Simulation summary

Within r2SCAN-D4//ωB97X-D3(BJ), gaseous PtS (name: platinum monosulfide) (remark: the singlet is spin-contaminated, so the true gap is probably about twice this) is found to have a singlet–triplet splitting ΔEST (singlet minus triplet, no ZPE) of 0.23 eV.
gaseous Ru(C6H6) (name: (benzene)ruthenium) was studied in r2SCAN-D4//ωB97X-D3(BJ) (remark: the singlet is spin-contaminated, so the true gap is probably about twice this), where its singlet–triplet splitting ΔEST (singlet minus triplet, no ZPE) equals 0.35 eV.
gaseous Ti(OEt)2 (name: diethoxotitanium) was studied in r2SCAN-D4//ωB97X-D3(BJ) (remark: the singlet is spin-contaminated, so the true gap is probably about twice this), where its singlet–triplet splitting ΔEST (singlet minus triplet, no ZPE) equals 0.42 eV.
Within r2SCAN-D4//ωB97X-D3(BJ), gaseous RhI2⁻ (triplet, anion of: rhodium diiodide) (remark: the singlet is spin-contaminated, so the true gap is probably about twice this) is found to have a singlet–triplet splitting ΔEST (singlet minus triplet, no ZPE) of 0.50 eV.